rev-vdW-DF2//r2SCAN+rVV10 predicts that the reaction H2S(g) → SH* + H* (dissociative adsorption) at two neighbouring rebonded atoms at a step's foot (bare Si and bare Si) on otherwise H-terminated Si(001)-(2×1) with rebonded SB steps (surface cell area 4.73 nm²) (remark: not checked against measurements) has a pre-reaction adsorption energy, negative when bound of -0.75 eV and a reaction energy with the separated reactants as the zero of energy, to the product of -2.82 eV.

ωB97M-V//r2SCAN+rVV10 gives the ligand transfer F* + GaCl3 → Cl* + GaFCl2, which hands Cl to a top Zn atom (originally bonded to 4 F and 1 O) on surface-fluorinated wurtzite ZnO(10$\bar{1}$0), θ(F) = 11.9 nm⁻² (surface unit cell of 1.34 nm²) (remark: not checked against measurements; the surface is metastable, as it has a lower form) a binding energy of the reactant on the surface before reaction (negative if bound) of -1.24 eV and a ΔE (separated reactants → separated products, most stable surface structure found) of -0.21 eV.

r2SCAN+rVV10 predicts that the reaction SiH4(g) + Cl* → SiH3* + HCl(g) (exchange with a surface group; the two bonds swap partners) at a surface Ge atom next to Ge on Cl-covered Si(001)-2×1 (2.36 nm² cell) (remark: not checked against measurements) has a pre-reaction adsorption energy, negative when bound of -0.13 eV.

HSE06-D3(BJ)//r2SCAN+rVV10 with a CCSD(T) cluster correction predicts that the etch step (*O)SiF3 + H(g) → *OH + SiF3(g) (H• breaking the last Si-O back bond, from the O side; once the site has reacted with 2 HF) on α-cristobalite SiO$_{2}$(101) surface with a coverage of 4.9 F/nm² (1.63 nm² supercell) (remark: not checked against measurements) has an initial-state adsorption energy E$_{ad}$ (negative for binding) of -0.01 eV, a ΣE(isolated products) − ΣE(isolated reactants) of 1.12 eV and a reaction energy before product desorption (relative to isolated reactants) of 0.66 eV.

HSE06-D3(BJ)//r2SCAN+rVV10 gives the reaction Ge2H6(g) → GeH3* + GeH3* (dissociative adsorption) at the two atoms of one dimer (bare Si and bare Si) on Si(001)-(2×1):H with one P atom immediately below the reaction site, which is itself not part of the H coverage (surface cell area 2.36 nm²) (remark: not checked against measurements) a pre-reaction adsorption energy, negative when bound of -0.65 eV.

HSE06-D3(BJ)//r2SCAN+rVV10 with a ωB97M-V cluster correction gives the etch step (*C)3SiF + HF(g) → (*C)2SiF2 + *CH (HF breaking the Si-C back bond) on F-covered 4H-SiC(0001) with one adatom bound to each topmost Si (0.98 nm² supercell) (remark: not checked against measurements; on the hexagonally stacked one of this polytype's two terraces) an initial-state adsorption energy E$_{ad}$ (negative for binding) of -0.07 eV and a product energy minus the sum of the isolated reactant energies of 1.26 eV.

HSE06-D3(BJ)//r2SCAN+rVV10 gives the reaction N-HfCl(NH2)2* + NH3 → N-Hf(NH2)3* + HCl (co-reactant's ligand exchange; following N-H* + HfCl4 → N-HfCl3* + HCl and then N-HfCl3* + NH3 → N-HfCl2(NH2)* + HCl and then N-HfCl2(NH2)* + NH3 → N-HfCl(NH2)2* + HCl; the grafted Hf is bonded to one N and three NH2 of the surface) on β-Si3N4(0001) with 6.0 NH2 and 6.0 NH per nm² (1.50 nm² cell) (remark: not checked against measurements) a pre-reaction adsorption energy, negative when bound of -0.49 eV, an energy change on going from the separated reactants to the separated products of 1.63 eV, an energy of the adsorbed products relative to the separated reactants, before desorption of -0.21 eV and a product desorption energy of 1.84 eV.

r2SCAN+rVV10 gives the etch step (*Ge)2GeCl2 + HCl(g) → (*Ge)GeCl3 + *GeH (HCl breaking the Ge-Ge back bond; once the site has reacted with 1 HCl) on Ge(100)(2×1)-Cl, one Cl atop each dimer atom (surface unit cell of 1.28 nm²) (remark: not checked against measurements; includes the strain of a crowded layer) a binding energy of the reactant on the surface before reaction (negative if bound) of -0.19 eV and a reaction energy with the separated reactants as the zero of energy of -0.19 eV.

HSE06-D3(BJ)//r2SCAN+rVV10 gives the ligand transfer F* + Hhfac → hfac* + HF, which hands hfac to a top Al atom (originally bonded to 6 F) on 6-fold site of α-AlF$_{3}$(01$\bar{1}$2) (surface unit cell of 1.92 nm²) (remark: not checked against measurements) a binding energy of the reactant on the surface before reaction (negative if bound) of -1.58 eV, an energy change of reaction, separated reactants to products after desorption of -0.88 eV, a ΔE from separated reactants to adsorbed products, prior to desorption of -1.83 eV, an E$_{des}$ of the gaseous product of 0.95 eV and a ΔE (separated reactants → separated products, most stable surface structure found) of -0.94 eV.

ωB97M-V//r2SCAN+rVV10 gives the reaction O-SiH2I* + H2O → O-SiH2(OH)* + HI (co-reactant's ligand exchange; following O-H* + SiH2I2 → O-SiH2I* + HI; the grafted Si is bonded to one O of the surface) on amorphous InGaZnO$_{4}$ with a surface OH concentration of 6.9 per nm² (surface cell area 1.16 nm²) (remark: not checked against measurements; one patch of a glass that a learned potential made) a pre-reaction adsorption energy, negative when bound of -0.92 eV, an energy change on going from the separated reactants to the separated products of 0.00 eV, an energy of the separated products relative to the separated reactants, at the best site found of -0.34 eV, an energy of the adsorbed products relative to the separated reactants, before desorption of -0.54 eV and a product desorption energy of 0.54 eV.

rev-vdW-DF2//r2SCAN+rVV10 gives the ligand transfer O* + Hacac → O-H* + acac*, which hands acac to a top Al atom (originally bonded to 3 O) on clean α-Al$_{2}$O$_{3}$(0001) surface (surface unit cell of 1.37 nm²) (remark: not checked against measurements) a binding energy of the reactant on the surface before reaction (negative if bound) of -1.85 eV and a reaction energy with the separated reactants as the zero of energy of -2.83 eV.

RPBE//r2SCAN+rVV10 gives the reaction In(CH3)3(g) → In(CH3)2* + CH3* (dissociative adsorption; In(CH3)2 goes to the N atom and CH3 to the Al atom) at two bonded surface atoms (bare Al and bare N) on adsorbate-free AlN(11$\bar{2}$0) (surface cell area 1.07 nm²) (remark: not checked against measurements) a pre-reaction adsorption energy, negative when bound of -0.70 eV.

rev-vdW-DF2//r2SCAN+rVV10 gives the reaction AsH3(g) → AsH2* + H* (dissociative adsorption; AsH2 goes to the Ga atom and H to the As atom) at two bonded surface atoms (bare Ga and bare As) on adsorbate-free GaAs(110) (surface cell area 1.35 nm²) (remark: not checked against measurements) a pre-reaction adsorption energy, negative when bound of -0.50 eV and a reaction energy with the separated reactants as the zero of energy, to the product of -0.57 eV.

rev-vdW-DF2//r2SCAN+rVV10 predicts that the reaction Hf(NEtMe)4 → Hf(NEtMe)3* + NEtMe* (dissociative adsorption) on uncovered monoclinic ZrO$_{2}$($\bar{1}$11) (surface cell area 1.33 nm²) (remark: not checked against measurements; a more strongly bound state lies off this path) has a pre-reaction adsorption energy, negative when bound of -2.81 eV.

RPBE//r2SCAN+rVV10 gives the etch step *Sr + *OH + HCl(g) → *Sr-Cl + H2O(g) (HCl turning OH into H2O, with its Cl going to Sr; once the site has reacted with 1 HCl) on (001)-oriented tetragonal SrTiO$_{3}$ with a clean SrO-terminated surface (surface unit cell of 1.21 nm²) (remark: not checked against measurements) a binding energy of the reactant on the surface before reaction (negative if bound) of -0.50 eV, an energy change of reaction, separated reactants to products after desorption of -1.11 eV, a ΔE from separated reactants to adsorbed products, prior to desorption of -1.71 eV and an E$_{des}$ of the gaseous product of 0.59 eV.

HSE06-D3(BJ)//r2SCAN+rVV10 gives the reaction SiH2Cl2(g) → SiH2Cl* + Cl* (dissociative adsorption; SiH2Cl goes to the As atom and Cl to the Si atom) at the two atoms of one dimer (bare Si and bare As) on otherwise H-terminated Si(001)-(2×1) (surface cell area 2.36 nm²) (remark: not checked against measurements) a pre-reaction adsorption energy, negative when bound of -0.47 eV.

rev-vdW-DF2//r2SCAN+rVV10 gives the etch step HF(g) → F (on 1 Ir) + H (on 1 Ir) (HF breaking its H-F bond) on clean Ir(111) (surface unit cell of 1.02 nm²) (remark: not checked against measurements) a binding energy of the reactant on the surface before reaction (negative if bound) of -0.13 eV and a reaction energy with the separated reactants as the zero of energy of -0.12 eV.

RPBE//r2SCAN+rVV10 predicts that the ligand transfer O* + SOCl2 → O-SOCl* + Cl*, which hands Cl to a top Mo atom (originally bonded to 6 O) on clean α-MoO$_{3}$(010) surface (surface unit cell of 1.29 nm²) (remark: not checked against measurements; the slab may be too thin) has a binding energy of the reactant on the surface before reaction (negative if bound) of 0.24 eV and a reaction energy with the separated reactants as the zero of energy of 2.49 eV.

rev-vdW-DF2//r2SCAN+rVV10 predicts that the ligand transfer F* + GeCl4 → Cl* + GeFCl3, which hands Cl to a top Hf atom (originally bonded to 5 F and 3 O) on m-HfO$_{2}$($\bar{1}$11) fluorinated to 18.3 F per nm² (surface unit cell of 1.31 nm²) (remark: not checked against measurements; the starting site has a lower form; the surface is metastable, as it has a lower form) has a binding energy of the reactant on the surface before reaction (negative if bound) of -0.36 eV, a ΔE from separated reactants to adsorbed products, prior to desorption of 0.44 eV and a ΔE (separated reactants → separated products, most stable surface structure found) of 0.53 eV.

r2SCAN+rVV10 predicts that the ligand transfer F* + SiCl4 → Cl* + SiFCl3, which hands Cl to a top Ga atom (originally bonded to 3 F and 2 O) on fluorinated β-Ga2O3(010), with 11.6 F per nm² (1.37 nm² cell) (remark: not checked against measurements; the surface is metastable, as it has a lower form) has a binding energy of the reactant on the surface before reaction (negative if bound) of -0.78 eV and a ΔE from separated reactants to adsorbed products, prior to desorption of -0.87 eV.